[HSE06] O vacancy near the SiO2/4H-SiC interface on the polar basal-plane faces, interface 2 between 4H-SiC (C face, (000-1)) and amorphous SiO2, 2.5 Å into the SiO2, 2 Si nearest neighbours (remark: one site in one model; this method missed its lab check): isotropic Si-29 hyperfine coupling of the atom with the most spin (charge state -1) = -665.1 MHz
[rev-vdW-DF2] SiH2I2(ads) → SiHI2(ads) + H(ads) on CoSi(100) with mixed Co/Si termination (remark: this method missed its lab check; it probably has a faster way to split; an earlier saddle may be higher): energy of the transition state relative to the gas-phase reactant = -1.89 eV
[rev-vdW-DF2//r²SCAN+rVV10] InMe3 adsorbed on aminated monoclinic HfO2(001), with 3.8 bridging NH2 and 3.8 bridging OH per nm², 0.95 intact molecules per nm² (remark: not checked against measurements; the surface is metastable, as it has a lower form): adsorption energy (negative if bound) = -0.87 eV
[CCSD(T)//ωB97X-D3(BJ)] gas-phase dissociative ionization e⁻ + i-C4H10 → iPr + CH3⁺ + 2 e⁻, parent molecule: isobutane: thermochemical threshold energy at 0 K = 13.51 eV
[r²SCAN+SOC] AlNi4Zr5 (P4/m), relaxed using the r2SCAN functional: product ρλ of resistivity and mean free path (constant mean free path, along a) = 26.9 ×10⁻¹⁶ Ω m², product ρλ of resistivity and mean free path (constant mean free path, along c) = 13.7 ×10⁻¹⁶ Ω m², product ρλ of resistivity and mean free path (constant mean free path, from the conductivity's mean over directions) = 20.3 ×10⁻¹⁶ Ω m²
[RPBE] single copper adatom on Mo(110) whose surface layer is a quarter Ge (remark: the same calculation in r2SCAN+rVV10 missed its lab check on metal adatoms; the added element's arrangement is assumed): adsorption energy from the free atom (negative if bound) = -2.665 eV
[rev-vdW-DF2//r²SCAN+rVV10] α-cristobalite SiO2(101) with 4.9 single silanols per nm², etch step (*O)3TiF + HCl(g) → (*O)2TiClF···*OH (HCl adding across the Ti-O back bond; Ti in place of the reacting Si atom), 1.63 nm² cell (remark: r2SCAN+rVV10 missed its lab check on barriers): activation barrier (from the adsorbed state) = 0.60 eV, transition-state energy (relative to the separated reactants) = 0.13 eV, reverse barrier = 0.41 eV
[LAK on r²SCAN geometries] amorphous In-Ga-Zn oxide (In:Ga:Zn = 3:1:2), In atom (neighbours O at 2.04, 2.08, 2.19 and 2.20 Å; nearest metal Zn at 3.01 Å; 1.9 Å from the defect) with the most spin in its sphere at an O vacancy (charge +1; the missing O was bonded to 4 In; nearest metals In at 1.9 Å, In at 2.2 Å, In at 2.3 Å, In at 2.4 Å and Ga at 3.4 Å) (remark: not checked against measurements; a learned potential made the glass; it may ionize in a larger cell; the isotropic part lacks core polarization): isotropic ¹¹⁵In hyperfine coupling = 2724 MHz, principal ¹¹⁵In hyperfine value (smallest in size) = 2641 MHz, principal ¹¹⁵In hyperfine value (middle in size) = 2647 MHz, principal ¹¹⁵In hyperfine value (largest in size) = 2884 MHz